Calculated properties

Q: What does ωB97M-V/SMD//B3LYP-D4 with 12 explicit outer waters and a learned potential's vibrations give for the aqueous conversion of [FeCl3(H2O)3]⁻ (octahedral, quintet) to [FeCl3(H2O)2]⁻ (trigonal bipyramidal, quintet) (balanced by liquid water) (remark: not checked against measurements; unsure by about 10 kJ/mol)?
A: The standard Gibbs energy change at 25 °C is 23.0 kJ/mol.

Q: What does ωB97M-V/SMD//B3LYP-D4 with no outer waters give for the aqueous conversion of [Zn(NH3)2(H2O)4]²⁺ (octahedral, singlet) to [Zn(NH3)2(H2O)3]²⁺ (trigonal bipyramidal, singlet) (balanced by liquid water) (remark: not checked against measurements)?
A: The standard Gibbs energy change at 25 °C is -6.8 kJ/mol.

Task: estimate the ωB97M-V/SMD//B3LYP-D4 with no outer waters result for the aqueous conversion of [SnF(H2O)5]³⁺ (octahedral, singlet) to [SnF(H2O)6]³⁺ (capped trigonal prismatic, singlet) (mass-balanced with liquid-phase water) (remark: not checked against measurements).
Answer: standard Gibbs energy change at 25 °C 7.7 kJ/mol

Task: estimate the PBE0-D3(BJ)/SMD//B3LYP-D4 with no outer waters result for the aqueous conversion of [Zn(H2PO4)2(H2O)3] (trigonal bipyramidal, singlet, ligand bound by 2 phosphoryl O, protonated at phosphoryl O ×4) to [Zn(H2PO4)2(H2O)4] (octahedral, singlet, ligand bound by 2 phosphoryl O, protonated at phosphoryl O ×4) (balanced by liquid water; ligand, in any protonation state: phosphate) (remark: not checked against measurements).
Answer: standard Gibbs energy change at 25 °C 8.3 kJ/mol

Q: What does ωB97M-V/SMD//B3LYP-D4 with 12 explicit outer waters and a learned potential's vibrations give for the aqueous conversion of [CoCl2(OH)(H2O)3] (octahedral, singlet) to [CoCl2(OH)(H2O)2] (trigonal bipyramidal, quintet) (mass-balanced with liquid-phase water) (remark: not checked against measurements; unsure by about 10 kJ/mol; a species often fell apart among outer waters)?
A: The standard Gibbs energy change at 25 °C is 8.0 kJ/mol.

Q: What does ωB97M-V/SMD//B3LYP-D4 with no outer waters give for the aqueous conversion of [Fe(C3H7NO2)(OH)(H2O)4]²⁺ (octahedral, sextet, ligand bound by 1 carboxyl O, protonated at amine N) to [Fe(C3H7NO2)(OH)(H2O)3]²⁺ (trigonal bipyramidal, sextet, ligand bound by 1 carboxyl O, protonated at amine N) (balanced by liquid water; ligand, in any protonation state: β-alaninate) (remark: not checked against measurements)?
A: The standard Gibbs energy change at 25 °C is 13.4 kJ/mol.

Task: estimate the ωB97M-V/SMD//B3LYP-D4 with 12 explicit outer waters and a learned potential's vibrations result for the aqueous conversion of [Mn(HO2)2(H2O2)(OH)(H2O)2] (octahedral, quintet, ligand bound by 2 O and 1 OH, protonated at O ×3 and coordinated O) to [Mn(HO2)3(H2O)3] (octahedral, quintet, ligand bound by 3 O, protonated at O ×3) (balanced by liquid water; ligand, in any protonation state: peroxide) (remark: not checked against measurements; unsure by about 10 kJ/mol).
Answer: standard Gibbs energy change at 25 °C 5.0 kJ/mol

Q: What does PBE0-D3(BJ)/SMD//B3LYP-D4 with no outer waters give for the aqueous conversion of [Ta(SO4)2(OH)(H2O)3] (dodecahedral, singlet, ligand bound by 4 sulfuryl O) to [Ta(HSO4)(SO4)(OH)2(H2O)2] (pentagonal bipyramidal, singlet, ligand bound by 3 sulfuryl O, protonated at sulfuryl O) (balanced by liquid water; ligand, in any protonation state: sulfate) (remark: not checked against measurements)?
A: The standard Gibbs energy change at 25 °C is 1.8 kJ/mol.

Task: estimate the r²SCAN-D4/SMD//B3LYP-D4 with no outer waters result for the aqueous conversion of [Ni(C6H6NO6)(H2O)2]⁻ (octahedral, triplet, ligand bound by 1 amine N and 3 carboxyl O) to [Ni(C6H6NO6)(H2O)3]⁻ (octahedral, triplet, ligand bound by 1 amine N and 2 carboxyl O) (balanced by liquid water; ligand, in any protonation state: nitrilotriacetate) (remark: not checked against measurements).
Answer: standard Gibbs energy change at 25 °C 21.1 kJ/mol

Q: What does LC-ωPBE-D3(BJ)/SMD//B3LYP-D4 with no outer waters give for the aqueous conversion of [FeCl5(H2O)]²⁻ (octahedral, sextet) to [FeCl5]²⁻ (trigonal bipyramidal, sextet) (balanced by liquid water) (remark: not checked against measurements)?
A: The standard Gibbs energy change at 25 °C is -19.8 kJ/mol.

Q: What does ωB97M-V/SMD//B3LYP-D4 with no outer waters give for the aqueous conversion of [Mn(OH)2(H2O)3] (distorted trigonal bipyramidal, sextet) to [Mn(OH)2(H2O)] (trigonal planar, sextet) (mass-balanced with liquid-phase water) (remark: not checked against measurements)?
A: The standard Gibbs energy change at 25 °C is 27.1 kJ/mol.

Task: estimate the PBE0-D3(BJ)/SMD//B3LYP-D4 with no outer waters result for the aqueous conversion of [Ti(C3H3O4)2(OH)2(H2O)] (distorted octahedral, singlet, ligand bound by 3 carboxyl O, protonated at carboxyl O ×2) to [Ti(C3H2O4)(C3H3O4)(OH)(H2O)] (octahedral, singlet, ligand bound by 4 carboxyl O, protonated at carboxyl O) (balanced by liquid water; ligand, in any protonation state: malonate) (remark: not checked against measurements).
Answer: standard Gibbs energy change at 25 °C -1.0 kJ/mol

Q: What does LC-ωPBE-D3(BJ)/SMD//B3LYP-D4 with no outer waters give for the aqueous conversion of [Fe(CH3N5)2(OH)2(H2O)2]⁺ (distorted octahedral, sextet, ligand bound by 2 ring N, protonated at ring N ×2) to [Fe(CH3N5)2(OH)2(H2O)]⁺ (trigonal bipyramidal, sextet, ligand bound by 2 ring N, protonated at ring N ×2) (balanced by liquid water; ligand, in any protonation state: 5-aminotetrazolate) (remark: not checked against measurements)?
A: The standard Gibbs energy change at 25 °C is 3.7 kJ/mol.

Q: What does PBE0-D3(BJ)/SMD//B3LYP-D4 with no outer waters give for the aqueous conversion of [Zn(SO4)(OH)(H2O)4]⁻ (octahedral, singlet, ligand bound by 1 sulfuryl O) to [Zn(SO4)(OH)(H2O)2]⁻ (tetrahedral, singlet, ligand bound by 1 sulfuryl O) (balanced by liquid water; ligand, in any protonation state: sulfate) (remark: not checked against measurements)?
A: The standard Gibbs energy change at 25 °C is -23.5 kJ/mol.

Q: What does PBE0-D3(BJ)/SMD//B3LYP-D4 with no outer waters give for the aqueous conversion of [Y(C3H2O4)(H2O)5]⁺ (capped trigonal prismatic, singlet, ligand bound by 2 carboxyl O) to [Y(C3H2O4)(H2O)7]⁺ (square antiprismatic, singlet, ligand bound by 1 carboxyl O) (balanced by liquid water; ligand, in any protonation state: malonate) (remark: not checked against measurements)?
A: The standard Gibbs energy change at 25 °C is 18.3 kJ/mol.

Task: estimate the LC-ωPBE-D3(BJ)/SMD//B3LYP-D4 with no outer waters result for the aqueous conversion of [MoO(OH)5]²⁻ (distorted octahedral, doublet) to [MoO2(OH)3]²⁻ (trigonal bipyramidal, doublet) (mass-balanced with liquid-phase water) (remark: not checked against measurements).
Answer: standard Gibbs energy change at 25 °C -11.7 kJ/mol

Q: What does LC-ωPBE-D3(BJ)/SMD//B3LYP-D4 with no outer waters give for the aqueous conversion of [Zn(HO2)(OH)(H2O)3] (distorted trigonal bipyramidal, singlet, ligand bound by 1 O, protonated at O) to [Zn(HO2)(OH)(H2O)2] (tetrahedral, singlet, ligand bound by 1 O, protonated at O) (balanced by liquid water; ligand, in any protonation state: peroxide) (remark: not checked against measurements)?
A: The standard Gibbs energy change at 25 °C is -10.3 kJ/mol.

Q: What does r²SCAN-D4/SMD//B3LYP-D4 with no outer waters give for the aqueous conversion of [WO2F(OH)2(H2O)]⁻ (distorted octahedral, singlet) to [WO3F]⁻ (tetrahedral, singlet) (mass-balanced with liquid-phase water) (remark: not checked against measurements)?
A: The standard Gibbs energy change at 25 °C is 7.2 kJ/mol.

Q: What does ωB97M-V/SMD//B3LYP-D4 with 12 explicit outer waters and a learned potential's vibrations give for the aqueous conversion of [CuF2(H2O)4] (octahedral, doublet) to [CuF2(H2O)3] (square pyramidal, doublet) (mass-balanced with liquid-phase water) (remark: not checked against measurements; unsure by about 10 kJ/mol; a structure keeps a stray imaginary mode)?
A: The standard Gibbs energy change at 25 °C is 2.0 kJ/mol.

Task: estimate the r²SCAN-D4/SMD//B3LYP-D4 with no outer waters result for the aqueous conversion of [Sc(C2H6O7P2)(H2O)5]⁺ (capped trigonal prismatic, singlet, ligand bound by 2 phosphoryl O, protonated at alcohol O and phosphoryl O ×2) to [Sc(C2H6O7P2)(H2O)6]⁺ (square antiprismatic, singlet, ligand bound by 2 phosphoryl O, protonated at alcohol O and phosphoryl O ×2) (balanced by liquid water; ligand, in any protonation state: 1-hydroxyethane-1,1-diphosphonate) (remark: not checked against measurements).
Answer: standard Gibbs energy change at 25 °C 4.7 kJ/mol

Q: What does ωB97M-V/SMD//B3LYP-D4 with 12 explicit outer waters and a learned potential's vibrations give for the aqueous conversion of [FeCl2(OH)(H2O)]⁻ (tetrahedral, quintet) to [FeCl2(OH)(H2O)2]⁻ (trigonal bipyramidal, quintet) (balanced by liquid water) (remark: not checked against measurements; unsure by about 10 kJ/mol)?
A: The standard Gibbs energy change at 25 °C is 2.0 kJ/mol.

Task: estimate the PBE0-D3(BJ)/SMD//B3LYP-D4 with no outer waters result for the aqueous conversion of [VO2(C6H5O2)(OH)]⁻ (tetrahedral, singlet, ligand bound by 1 phenolic O, protonated at phenolic O) to [VO(C6H4O2)(OH)2(H2O)]⁻ (octahedral, singlet, ligand bound by 2 phenolic O) (balanced by liquid water; ligand, in any protonation state: catecholate) (remark: not checked against measurements).
Answer: standard Gibbs energy change at 25 °C 21.5 kJ/mol

Task: estimate the ωB97M-V/SMD//B3LYP-D4 with 12 explicit outer waters and a learned potential's vibrations result for the aqueous conversion of [Ti(C2H7O7P2)(OH)(H2O)3]²⁺ (octahedral, singlet, ligand bound by 2 phosphoryl O, protonated at alcohol O and phosphoryl O ×3) to [Ti(C2H8O7P2)(OH)2(H2O)2]²⁺ (octahedral, singlet, ligand bound by 2 phosphoryl O, protonated at alcohol O and phosphoryl O ×4) (balanced by liquid water; ligand, in any protonation state: 1-hydroxyethane-1,1-diphosphonate) (remark: not checked against measurements; unsure by about 10 kJ/mol).
Answer: standard Gibbs energy change at 25 °C 1.0 kJ/mol

Task: estimate the ωB97M-V/SMD//B3LYP-D4 with 12 explicit outer waters and a learned potential's vibrations result for the aqueous conversion of [Hg(C2H7NO)(H2O)3]²⁺ (square pyramidal, singlet, ligand bound by 1 alcohol OH and 1 amine N, protonated at coordinated alcohol O) to [Hg(C2H7NO)(H2O)3]²⁺ (seesaw, singlet, ligand bound by 1 amine N, protonated at alcohol O) (ligand, in any protonation state: ethanolamine) (remark: not checked against measurements; unsure by about 10 kJ/mol).
Answer: standard Gibbs energy change at 25 °C 13.0 kJ/mol